DFT results

r²SCAN predicts that an O vacancy near the interface of amorphous HfO2 on amorphous In2O3 (6.5 Å into the amorphous In2O3 from interface 2, at a site bonded to 4 In) (remark: one site in one model; one charge is only metastable; the glass itself may hold the carrier; not converged with the cell's size; a lower structure may be missing; the same calculation in HSE06 missed its lab check) has a (+2/+1) charge transition level above the a-In2O3 VBM of 2.06 eV and a (+2/0) charge transition level above the a-In2O3 VBM of 1.64 eV.